Relaxed structures from a DFT study of C on Si's site near the interface of nitrided SiO2 on the polar faces of 4H-SiC

They can include metastable forms and reference structures, such as a clean host or a free molecule. Learned potentials proposed many of the starting structures, and made any amorphous part.

A periodic cell (C84H3N13O62Si121, charge -3, net moment 1 μB), relaxed in HSE06:
283
Lattice="11.0972 0 0 -0.4268 11.089 0 -0.4669 -0.38 26.8402" pbc="T T T"
C 7.961 0.67 0.617
C 2.086 2.131 0.777
C 10.083 3.025 0.822
C 6.257 6.491 0.802
C 3.272 7.347 0.803
N 8.043 8.693 0.836
N -0.015 0.278 0.853
C 1.248 5.059 0.856
Si -0.155 6.399 0.909
N 5.013 1.421 0.997
N 7.089 3.631 1.017
N 4.189 4.315 1.036
N 9.195 5.877 0.955
N 5.333 9.614 0.951
N 2.468 10.339 1.039
Si 9.773 1.172 1.321
C 0.263 8.199 1.256
Si 7.092 9.955 1.285
Si 1.543 0.405 1.419
Si 6.698 1.92 1.386
Si 3.768 2.634 1.414
Si 0.751 3.369 1.44
Si 8.78 4.224 1.437
Si 7.987 7.13 1.378
Si 5.028 7.897 1.352
Si 4.129 10.808 1.442
Si 5.829 4.79 1.474
Si 2.931 5.553 1.476
Si 2.034 8.673 1.481
C -0.328 9.054 2.042
C 7.139 10.054 3.247
C 1.603 0.425 3.336
C 9.687 1.173 3.256
C 6.728 1.89 3.292
C 3.727 2.626 3.321
C 0.748 3.36 3.321
C 8.842 4.13 3.324
C 2.89 5.596 3.346
C -0.099 6.315 3.325
C 7.993 7.066 3.306
C 5.025 7.806 3.272
C 10.157 9.258 3.314
C 4.168 10.78 3.34
C 5.864 4.855 3.351
C 2.086 8.553 3.371
Si 8.851 10.523 3.829
Si 6.308 0.172 3.914
Si 3.303 0.907 3.941
Si 0.305 1.634 3.903
Si 8.428 2.395 3.9
Si 5.442 3.119 3.927
Si 2.453 3.861 3.931
Si 10.57 4.636 3.897
Si 7.574 5.361 3.934
Si 4.594 6.095 3.933
Si 1.572 6.821 3.913
Si 9.717 7.499 3.905
Si 6.743 8.319 3.878
Si 3.767 9.045 3.947
Si 0.789 9.789 3.94
C 6.302 0.169 5.832
C 3.314 0.904 5.848
C 0.316 1.634 5.818
C 8.428 2.38 5.815
C 5.449 3.12 5.83
C 2.458 3.861 5.833
C 10.563 4.587 5.825
C 7.573 5.348 5.837
C 4.597 6.09 5.836
C 1.61 6.82 5.84
C 9.703 7.557 5.828
C 6.721 8.303 5.812
C 0.762 9.765 5.847
C 8.865 10.5 5.771
C 3.755 9.038 5.855
Si 1.6 0.402 6.422
Si 9.706 1.131 6.393
Si 6.729 1.889 6.43
Si 3.742 2.631 6.428
Si 0.742 3.362 6.414
Si 8.855 4.11 6.409
Si 5.871 4.851 6.432
Si 2.888 5.593 6.424
Si -0.11 6.324 6.401
Si 8.002 7.073 6.426
Si 5.026 7.808 6.443
Si 2.038 8.535 6.445
Si 10.139 9.276 6.414
Si 7.158 10.021 6.41
Si 4.17 10.763 6.445
C 1.599 0.393 8.316
C 9.702 1.126 8.294
C 6.722 1.888 8.338
C 3.748 2.631 8.323
C 0.75 3.361 8.32
C 8.841 4.112 8.303
C 5.863 4.845 8.34
C 2.894 5.585 8.323
C -0.118 6.331 8.307
C 7.997 7.065 8.341
C 5.013 7.797 8.349
C 10.134 9.283 8.332
C 7.145 10.017 8.328
C 2.025 8.534 8.36
C 4.158 10.755 8.354
Si -0.104 -0.083 8.939
Si 8.002 0.651 8.94
Si 2.049 2.105 8.898
Si 10.105 2.86 8.869
Si 7.147 3.618 8.944
Si 1.176 5.121 8.894
Si 9.285 5.827 8.935
Si 8.428 8.793 8.945
Si 5.013 1.394 8.953
Si 4.159 4.353 8.958
Si 6.29 6.567 8.957
Si 3.304 7.301 8.969
Si 0.306 8.042 8.954
Si 5.438 9.518 8.958
Si 2.444 10.259 8.967
C 10.094 2.855 10.73
C 2.057 2.09 10.769
C 1.176 5.129 10.767
C -0.1 -0.074 10.857
C 7.998 0.654 10.851
C 5.003 1.389 10.858
C 7.148 3.618 10.851
C 4.157 4.35 10.879
C 9.283 5.82 10.851
C 6.286 6.563 10.864
C 3.291 7.291 10.887
C 0.288 8.039 10.878
C 8.424 8.8 10.851
C 5.425 9.503 10.87
C 2.433 10.251 10.889
Si 0.741 3.356 11.145
Si 9.718 1.165 11.441
Si 6.711 1.894 11.447
Si 8.876 4.083 11.44
Si 8.001 7.067 11.437
Si 1.598 0.417 11.505
Si 3.713 2.621 11.468
Si 5.874 4.841 11.486
Si 2.853 5.561 11.493
Si -0.111 6.297 11.488
Si 4.996 7.77 11.502
Si 1.993 8.516 11.491
Si 10.127 9.303 11.476
Si 7.13 10.019 11.459
Si 4.149 10.746 11.468
C 0.738 3.347 12.874
C 9.732 1.191 13.35
C 6.69 1.901 13.324
C 8.005 7.076 13.307
C 3.691 2.629 13.384
C 8.909 4.066 13.368
C 5.909 4.846 13.411
C 2.825 5.519 13.436
C -0.123 6.27 13.45
C 4.973 7.736 13.435
C 1.972 8.504 13.385
C 10.116 9.334 13.393
C 7.115 10.027 13.353
C 4.141 10.729 13.365
C 1.594 0.437 13.503
Si 6.259 0.177 13.948
Si 0.363 1.86 13.896
Si 8.412 2.375 13.934
Si 2.214 3.754 13.887
Si -0.368 4.401 13.898
Si 7.669 5.348 13.921
Si 9.684 7.602 13.948
Si 3.688 8.999 13.937
Si 8.807 10.574 13.95
Si 3.336 0.904 14.008
Si 5.423 3.138 13.993
Si 6.707 8.28 13.974
Si 4.549 5.972 14.061
Si 1.569 6.751 14.081
Si 0.72 9.764 14.067
C 0.739 3.32 15.188
O 7.963 5.473 15.536
H 6.728 8.274 15.456
O 3.632 0.974 15.637
O 8.385 2.205 15.579
O 3.486 8.957 15.563
O 8.548 10.759 15.588
N 6.296 0.422 15.695
O 4.514 5.664 15.702
N 9.514 7.799 15.661
N 5.363 3.1 15.757
N 0.734 9.451 15.818
N 1.628 6.819 15.864
Si 7.915 0.768 16.197
Si 5.048 1.467 16.295
H 0.724 3.293 16.276
Si 2.123 8.461 16.285
Si 8.992 6.349 16.416
Si 4.99 4.483 16.729
O 10.355 5.466 16.694
Si -0.618 8.793 16.691
Si 0.604 6.279 17.169
O 6.127 5.163 17.662
O 8.212 6.813 17.721
O 0.016 7.698 17.72
O 7.895 0.87 17.777
O 2.555 8.472 17.817
O 9.772 9.707 17.82
O 4.888 1.509 17.911
O 3.923 3.919 17.858
Si 6.884 6.32 18.484
O 1.151 5.66 18.583
O 5.948 7.629 18.673
O 0.286 0.647 18.826
Si 3.993 2.573 18.779
O 2.509 1.976 18.997
Si 10.01 10.472 19.219
Si 7.609 0.366 19.279
O 6.031 10.301 19.296
Si 2.448 8.855 19.366
O 2.073 10.424 19.434
Si 1.704 0.736 19.612
Si 5.531 8.799 19.717
O 8.996 -0.256 19.768
O 7.478 5.678 19.821
Si 0.694 6.343 20.027
O 3.94 8.748 19.956
O 7.402 1.706 20.146
O 1.408 7.826 20.07
O 4.622 2.766 20.238
O 10.158 6.143 20.158
O -0.39 9.812 20.554
Si 8.787 5.458 20.751
O 8.926 3.836 20.922
O 6.215 8.386 21.1
O 1.348 0.87 21.192
O 1.298 5.62 21.333
Si 7.897 2.657 21.383
Si 5.115 2.59 21.776
O 6.531 3.37 21.893
Si 0.15 10.669 21.857
O 8.372 6.16 22.116
O 7.548 10.347 22.12
O 5.452 1.064 22.194
O 8.569 1.747 22.53
Si 6.533 9.152 22.479
O 10.438 0.003 22.765
O 3.969 3.091 22.761
O 1.197 9.906 22.811
Si 8.878 0.231 23.041
Si 1.204 5.67 22.959
O 5.2 9.758 23.127
O -0.312 5.807 23.443
Si 5.228 0.173 23.539
O 1.813 4.289 23.477
Si 7.588 6.555 23.46
O 7.191 8.104 23.457
O 2.05 6.885 23.578
O 6.279 5.636 23.67
O 3.657 0.203 23.79
Si 3.136 3.594 24.054
Si 1.988 10.349 24.176
O 4.43 7.227 24.523
O 8.502 -0.193 24.555
O 8.578 6.45 24.681
O 6.073 0.669 24.824
O 4.116 4.619 24.807
Si 5.184 5.83 24.847
Si 2.871 7.489 24.832
Si 9.96 5.675 24.852
O 2.551 9.048 24.898
O 2.593 2.467 25.05
O 9.614 4.132 25.056
O 1.502 0.104 25.167
O -0.075 2.072 25.278
O 8.212 2.104 25.38
Si 7.537 0.646 25.601
Si 1.397 1.607 25.781
Si 9.638 2.733 25.832
O -0.377 6.302 26.071
O 5.97 5.924 26.225
O 2.539 6.772 26.229
H 0.953 4.564 26.62

A periodic cell (C84H3N13O62Si121, charge -4), relaxed in HSE06:
283
Lattice="11.0972 0 0 -0.4268 11.089 0 -0.4669 -0.38 26.8402" pbc="T T T"
C 7.95 0.673 0.621
N 11.061 0.318 0.797
C 2.072 2.11 0.792
C 10.073 3.038 0.826
C 6.255 6.49 0.808
C 3.284 7.346 0.82
N 8.033 8.691 0.826
C 1.238 5.068 0.866
Si -0.165 6.434 0.911
N 5.008 1.42 1.001
N 7.084 3.632 1.018
N 4.183 4.31 1.038
N 9.188 5.881 0.95
N 5.334 9.613 0.957
N 2.478 10.328 1.043
Si 9.765 1.183 1.318
C 0.268 8.191 1.269
Si 7.09 9.953 1.291
Si 1.502 0.32 1.449
Si 6.689 1.921 1.389
Si 3.753 2.626 1.416
Si 0.751 3.368 1.442
Si 8.777 4.234 1.438
Si 7.986 7.133 1.377
Si 5.028 7.895 1.361
Si 4.122 10.802 1.446
Si 5.822 4.787 1.475
Si 2.928 5.558 1.479
Si 2.008 8.666 1.505
C -0.088 9.196 2.091
C 9.69 1.174 3.255
C 6.729 1.892 3.294
C 3.731 2.627 3.326
C 0.746 3.367 3.326
C 8.842 4.133 3.327
C -0.094 6.32 3.348
C 7.99 7.058 3.304
C 5.04 7.805 3.28
C 10.134 9.245 3.304
C 7.142 10.057 3.25
C 4.172 10.781 3.348
C 1.608 0.455 3.352
C 5.864 4.853 3.354
C 2.894 5.591 3.353
C 2.134 8.529 3.394
Si 0.782 9.78 3.812
Si 8.871 10.51 3.816
Si 6.311 0.171 3.912
Si 3.302 0.909 3.942
Si 0.309 1.64 3.904
Si 8.432 2.395 3.895
Si 5.442 3.119 3.925
Si 2.454 3.86 3.929
Si 10.573 4.645 3.896
Si 7.574 5.362 3.931
Si 4.596 6.097 3.933
Si 1.582 6.826 3.915
Si 9.717 7.519 3.879
Si 6.753 8.318 3.875
Si 3.783 9.042 3.955
C 6.308 0.172 5.835
C 0.317 1.636 5.822
C 8.43 2.382 5.815
C 5.451 3.122 5.833
C 2.46 3.861 5.837
C 10.564 4.586 5.83
C 7.575 5.35 5.838
C 4.601 6.092 5.84
C 1.616 6.819 5.847
C 9.704 7.562 5.82
C 6.727 8.305 5.814
C 0.773 9.766 5.818
C 8.868 10.504 5.77
C 3.32 0.906 5.852
C 3.767 9.041 5.865
Si 1.601 0.387 6.401
Si 9.709 1.131 6.386
Si 6.732 1.891 6.425
Si 3.744 2.631 6.425
Si 0.743 3.362 6.41
Si 8.857 4.111 6.404
Si 5.874 4.853 6.428
Si 2.889 5.595 6.421
Si -0.109 6.329 6.385
Si 8.011 7.078 6.418
Si 5.033 7.811 6.441
Si 2.036 8.546 6.424
Si 10.159 9.282 6.385
Si 7.167 10.023 6.403
Si 4.176 10.765 6.442
C 1.603 0.394 8.312
C 9.704 1.127 8.295
C 6.725 1.89 8.34
C 3.752 2.633 8.325
C 0.753 3.363 8.323
C 8.844 4.114 8.304
C 5.866 4.846 8.342
C 2.898 5.586 8.326
C -0.116 6.333 8.304
C 8 7.066 8.342
C 10.138 9.284 8.325
C 7.148 10.018 8.328
C 5.018 7.798 8.353
C 2.029 8.535 8.357
C 4.162 10.757 8.358
Si -0.1 -0.084 8.928
Si 8.005 0.652 8.935
Si 5.016 1.395 8.949
Si 2.05 2.104 8.891
Si 10.108 2.861 8.864
Si 7.15 3.619 8.94
Si 1.178 5.123 8.887
Si 9.289 5.83 8.928
Si 0.31 8.046 8.942
Si 8.436 8.795 8.935
Si 4.161 4.354 8.954
Si 6.295 6.569 8.953
Si 3.306 7.304 8.961
Si 5.442 9.519 8.954
Si 2.445 10.26 8.958
C 10.096 2.856 10.729
C 2.059 2.091 10.768
C 1.178 5.131 10.765
C 9.285 5.821 10.85
C 8.427 8.801 10.849
C -0.098 -0.073 10.855
C 8.001 0.655 10.851
C 5.006 1.39 10.86
C 7.15 3.619 10.852
C 4.16 4.351 10.88
C 6.288 6.564 10.865
C 3.294 7.292 10.887
C 0.291 8.04 10.876
C 5.428 9.504 10.871
C 2.435 10.252 10.888
Si 0.744 3.357 11.138
Si 9.72 1.165 11.434
Si 6.713 1.894 11.443
Si 8.878 4.085 11.434
Si 8.004 7.069 11.432
Si 1.6 0.417 11.496
Si 3.715 2.622 11.463
Si 5.876 4.842 11.482
Si 2.855 5.563 11.487
Si -0.109 6.299 11.48
Si 4.998 7.771 11.497
Si 1.996 8.517 11.485
Si 10.13 9.304 11.468
Si 7.133 10.02 11.454
Si 4.151 10.747 11.462
C 0.74 3.348 12.87
C 9.734 1.192 13.348
C 6.692 1.901 13.323
C 8.007 7.077 13.306
C 3.692 2.63 13.384
C 8.911 4.067 13.367
C 5.911 4.846 13.411
C 2.827 5.521 13.435
C -0.122 6.271 13.448
C 4.975 7.737 13.435
C 1.973 8.504 13.385
C 10.118 9.335 13.391
C 7.117 10.027 13.352
C 4.142 10.729 13.365
C 1.596 0.438 13.503
Si 6.26 0.177 13.943
Si 0.365 1.861 13.891
Si 8.414 2.376 13.931
Si 2.216 3.756 13.883
Si -0.367 4.402 13.892
Si 7.671 5.349 13.917
Si 9.686 7.603 13.943
Si 3.69 8.999 13.934
Si 8.809 10.575 13.946
Si 3.337 0.905 14.004
Si 5.425 3.138 13.989
Si 6.709 8.281 13.97
Si 4.551 5.973 14.057
Si 1.57 6.751 14.077
Si 0.721 9.766 14.063
C 0.741 3.322 15.184
O 7.962 5.474 15.534
H 6.731 8.275 15.452
O 3.632 0.974 15.636
O 8.386 2.206 15.577
O 3.488 8.955 15.563
O 8.55 10.76 15.587
N 6.297 0.421 15.694
O 4.513 5.663 15.701
N 9.516 7.8 15.659
N 5.364 3.1 15.756
N 0.735 9.452 15.817
N 1.625 6.818 15.865
Si 7.915 0.769 16.193
Si 5.048 1.467 16.291
H 0.725 3.296 16.273
Si 2.122 8.46 16.281
Si 8.99 6.352 16.413
Si 4.989 4.482 16.725
O 10.35 5.468 16.7
Si -0.617 8.795 16.688
Si 0.601 6.282 17.171
O 6.124 5.163 17.661
O 8.204 6.82 17.715
O 0.015 7.7 17.72
O 7.894 0.871 17.774
O 2.554 8.468 17.815
O 9.772 9.708 17.817
O 4.887 1.508 17.909
O 3.922 3.917 17.856
Si 6.88 6.322 18.481
O 1.146 5.662 18.585
O 5.94 7.628 18.672
O 0.276 0.652 18.825
Si 3.99 2.57 18.776
O 2.503 1.972 18.986
Si 10.005 10.472 19.218
Si 7.603 0.366 19.274
O 6.024 10.301 19.287
Si 2.441 8.854 19.363
O 2.062 10.424 19.423
Si 1.697 0.737 19.608
Si 5.525 8.801 19.715
O 8.987 -0.263 19.762
O 7.477 5.679 19.814
Si 0.689 6.341 20.033
O 3.934 8.752 19.953
O 7.397 1.705 20.14
O 1.402 7.826 20.069
O 4.609 2.759 20.238
O 10.152 6.141 20.161
O -0.394 9.816 20.552
Si 8.78 5.456 20.756
O 8.914 3.832 20.919
O 6.211 8.389 21.096
O 1.344 0.872 21.187
O 1.295 5.621 21.337
Si 7.884 2.654 21.383
Si 5.101 2.585 21.78
O 6.517 3.368 21.885
Si 0.145 10.673 21.86
O 8.354 6.157 22.114
O 7.546 10.341 22.116
O 5.448 1.06 22.19
O 8.554 1.742 22.526
Si 6.527 9.15 22.48
O 10.428 0.01 22.758
O 3.954 3.079 22.762
O 1.192 9.909 22.806
Si 8.867 0.229 23.046
Si 1.191 5.663 22.968
O 5.193 9.759 23.121
O -0.333 5.784 23.43
Si 5.221 0.172 23.542
O 1.809 4.282 23.474
Si 7.576 6.547 23.467
O 7.179 8.097 23.453
O 2.019 6.884 23.591
O 6.272 5.625 23.674
O 3.649 0.204 23.781
Si 3.123 3.578 24.066
Si 1.982 10.35 24.18
O 4.413 7.21 24.484
O 8.487 -0.204 24.553
O 8.575 6.452 24.678
O 6.07 0.669 24.82
O 4.112 4.602 24.805
Si 5.169 5.823 24.848
Si 2.862 7.484 24.838
Si 9.952 5.665 24.855
O 2.557 9.048 24.883
O 9.591 4.125 25.049
O 2.578 2.452 25.052
O 1.487 0.1 25.16
O -0.079 2.079 25.276
O 8.214 2.093 25.374
Si 7.532 0.642 25.612
Si 1.38 1.594 25.808
Si 9.634 2.732 25.841
O -0.371 6.298 26.056
O 5.95 5.936 26.224
O 2.56 6.774 26.236
H 0.945 4.574 26.63

A periodic cell (C83H3N13O62Si122), relaxed in r2SCAN:
283
Lattice="11.0972 0 0 -0.4268 11.089 0 -0.4669 -0.38 26.8402" pbc="T T T"
C 8.018 0.638 0.567
C 2.105 2.201 0.717
C 3.117 7.415 0.674
N 0.235 0 0.85
C 10.127 2.913 0.801
C 6.194 6.504 0.759
N 5.059 1.449 0.947
C 1.152 5.091 0.852
N 8.203 8.642 0.906
N 5.41 9.596 0.894
C -0.031 9.797 0.898
N 7.061 3.597 0.987
N 4.158 4.357 0.974
N 9.069 5.717 0.953
N 2.626 10.471 0.962
Si 10.751 6.38 1.178
Si 9.726 1.152 1.318
Si 4.938 7.898 1.294
Si 1.961 8.892 1.344
Si 7.1 9.961 1.297
Si 1.836 0.543 1.431
Si 6.706 1.917 1.382
Si 3.796 2.68 1.372
Si 0.758 3.392 1.434
Si 8.734 4.094 1.44
Si 5.795 4.784 1.443
Si 2.852 5.585 1.421
Si 7.908 6.959 1.416
Si 4.255 10.851 1.411
Si 9.861 8.604 1.465
C 9.727 1.095 3.204
C -0.139 6.28 3.242
C 4.976 7.79 3.206
C 1.99 8.561 3.216
C 7.138 10.015 3.215
C 1.618 0.418 3.279
C 6.739 1.851 3.269
C 3.732 2.617 3.27
C 0.75 3.342 3.294
C 8.834 4.064 3.308
C 5.847 4.831 3.31
C 2.864 5.593 3.286
C 7.959 7.02 3.296
C 10.099 9.207 3.277
C 4.184 10.766 3.292
Si 6.307 0.142 3.919
Si 3.327 0.898 3.933
Si 0.324 1.624 3.897
Si 8.432 2.341 3.901
Si 5.443 3.096 3.916
Si 2.454 3.853 3.911
Si 10.556 4.587 3.893
Si 7.553 5.303 3.938
Si 4.567 6.074 3.903
Si 1.545 6.809 3.854
Si 9.691 7.476 3.931
Si 6.695 8.282 3.875
Si 3.714 9.033 3.877
Si 0.712 9.757 3.88
Si 8.841 10.463 3.862
C 6.289 0.138 5.81
C 3.301 0.884 5.813
C 0.305 1.611 5.784
C 8.428 2.341 5.792
C 5.441 3.093 5.802
C 2.45 3.843 5.797
C 10.551 4.571 5.793
C 7.556 5.312 5.816
C 4.578 6.067 5.793
C 1.578 6.807 5.772
C 9.681 7.523 5.814
C 6.694 8.278 5.783
C 3.711 9.014 5.783
C 0.723 9.75 5.776
C 8.838 10.479 5.768
Si 1.585 0.377 6.409
Si 9.699 1.105 6.407
Si 6.718 1.86 6.43
Si 3.732 2.612 6.423
Si 0.736 3.344 6.407
Si 8.844 4.081 6.409
Si 5.851 4.825 6.429
Si 2.868 5.577 6.405
Si -0.125 6.301 6.409
Si 7.975 7.04 6.43
Si 4.992 7.786 6.423
Si 2.003 8.518 6.416
Si 10.116 9.253 6.415
Si 7.135 9.993 6.422
Si 4.149 10.733 6.43
C 1.586 0.367 8.288
C 9.695 1.103 8.284
C 6.712 1.864 8.318
C 3.735 2.609 8.3
C 0.738 3.338 8.292
C 8.832 4.087 8.284
C 5.847 4.824 8.318
C 2.875 5.568 8.291
C -0.129 6.308 8.291
C 7.98 7.042 8.322
C 4.992 7.779 8.316
C 2.005 8.514 8.32
C 10.121 9.258 8.311
C 7.131 9.992 8.315
C 4.143 10.729 8.323
Si -0.114 -0.108 8.942
Si 7.99 0.628 8.944
Si 5 1.37 8.948
Si 2.035 2.082 8.894
Si 10.097 2.838 8.874
Si 7.134 3.595 8.943
Si 1.165 5.096 8.895
Si 9.271 5.803 8.937
Si 8.415 8.769 8.949
Si 4.143 4.333 8.952
Si 6.271 6.547 8.953
Si 3.286 7.282 8.959
Si 0.294 8.02 8.955
Si 5.422 9.495 8.956
Si 2.431 10.236 8.96
C 10.088 2.835 10.725
C -0.108 -0.098 10.848
C 7.99 0.632 10.841
C 4.994 1.367 10.843
C 2.045 2.069 10.756
C 7.139 3.598 10.839
C 1.166 5.105 10.758
C 9.273 5.8 10.841
C 6.274 6.545 10.849
C 8.416 8.778 10.843
C 4.146 4.33 10.863
C 3.279 7.271 10.868
C 0.281 8.017 10.866
C 5.415 9.484 10.857
C 2.424 10.229 10.873
Si 0.733 3.334 11.163
Si 9.711 1.143 11.447
Si 8.867 4.063 11.447
Si 7.99 7.046 11.446
Si 1.59 0.394 11.51
Si 6.701 1.873 11.451
Si 3.704 2.601 11.47
Si 5.864 4.822 11.487
Si 2.844 5.541 11.497
Si -0.12 6.275 11.496
Si 4.985 7.751 11.503
Si 1.985 8.495 11.496
Si 10.12 9.279 11.486
Si 7.121 9.998 11.466
Si 4.141 10.726 11.472
C 0.734 3.327 12.888
C 9.726 1.17 13.348
C 6.685 1.882 13.321
C 7.997 7.056 13.311
C 3.688 2.609 13.38
C 8.901 4.048 13.369
C 5.902 4.829 13.403
C 2.824 5.502 13.436
C 4.967 7.721 13.427
C 1.968 8.485 13.383
C 10.112 9.311 13.397
C 7.111 10.007 13.354
C 4.137 10.711 13.363
C 1.591 0.415 13.503
C -0.128 6.252 13.452
Si 0.359 1.838 13.912
Si 8.406 2.357 13.939
Si 2.213 3.735 13.902
Si -0.374 4.382 13.914
Si 7.661 5.329 13.934
Si 3.684 8.982 13.941
Si 6.256 0.157 13.957
Si 3.333 0.885 14.017
Si 5.421 3.124 13.998
Si 9.676 7.582 13.966
Si 6.698 8.261 13.983
Si 8.805 10.552 13.958
Si 4.549 5.96 14.065
Si 1.567 6.732 14.092
Si 0.717 9.743 14.082
C 0.737 3.299 15.21
O 7.948 5.451 15.55
H 6.711 8.253 15.465
O 3.635 0.962 15.643
O 8.387 2.189 15.581
O 3.487 8.943 15.567
O 8.555 10.737 15.595
N 6.301 0.404 15.703
O 4.54 5.672 15.706
N 9.503 7.776 15.679
N 5.371 3.094 15.759
N 0.735 9.429 15.832
N 1.632 6.796 15.873
Si 7.922 0.751 16.208
Si 5.055 1.456 16.303
H 0.721 3.274 16.299
Si 2.133 8.438 16.305
Si 8.985 6.32 16.44
Si 5.002 4.484 16.736
O 10.356 5.443 16.705
Si -0.624 8.775 16.709
Si 0.609 6.254 17.184
O 6.124 5.153 17.706
O 0.027 7.682 17.735
O 7.913 0.863 17.789
O 3.909 3.92 17.84
O 8.222 6.768 17.763
O 2.588 8.422 17.834
O 9.753 9.687 17.837
O 4.902 1.506 17.92
Si 6.868 6.331 18.517
O 1.152 5.649 18.612
O 5.942 7.654 18.671
O 0.283 0.639 18.84
Si 3.996 2.58 18.763
O 2.515 1.98 18.992
Si 10.006 10.461 19.227
Si 7.616 0.371 19.29
O 6.025 10.321 19.327
Si 2.465 8.842 19.373
O 2.077 10.412 19.4
Si 1.72 0.729 19.59
Si 5.533 8.813 19.729
O 9 -0.252 19.804
O 7.42 5.77 19.921
Si 0.662 6.368 20.025
O 3.946 8.755 20.004
O 10.119 6.204 20.108
O 1.423 7.824 20.101
O 7.404 1.715 20.16
O 4.64 2.796 20.22
O -0.384 9.79 20.565
Si 8.787 5.499 20.745
O 8.927 3.871 20.882
O 6.243 8.401 21.116
O 1.403 0.848 21.191
Si 7.914 2.691 21.362
O 1.154 5.642 21.392
Si 5.128 2.615 21.746
Si 0.188 10.655 21.837
O 6.548 3.38 21.918
O 7.552 10.408 22.148
O 5.436 1.077 22.178
O 8.53 6.13 22.2
O 8.626 1.807 22.527
Si 6.577 9.172 22.479
O 3.971 3.135 22.729
O 10.494 0.017 22.772
O 1.224 9.89 22.824
Si 8.938 0.287 23.003
Si 1.244 5.767 22.996
O 5.249 9.763 23.179
O 2.292 6.917 23.437
Si 5.253 0.19 23.518
O 1.794 4.356 23.53
Si 7.686 6.591 23.476
O 7.301 8.149 23.452
O 6.343 5.7 23.656
O -0.139 6.099 23.749
O 3.692 0.202 23.845
Si 3.158 3.663 24.009
Si 2.011 10.35 24.171
O 8.604 -0.086 24.566
O 4.538 7.321 24.675
O 6.11 0.735 24.802
O 4.146 4.69 24.768
Si 5.247 5.867 24.82
O 8.592 6.488 24.782
Si 2.943 7.518 24.778
O 2.64 2.517 25.021
O 2.525 9.049 24.955
Si 10.037 5.877 25.068
O 1.524 0.12 25.179
O -0.072 2.057 25.249
O 9.839 4.289 25.276
O 8.221 2.237 25.375
Si 7.573 0.742 25.524
Si 1.442 1.657 25.692
Si 9.686 2.796 25.808
O 2.476 6.718 26.12
O 6.05 5.877 26.216
O -0.504 6.599 26.394
H 0.8 4.648 26.605
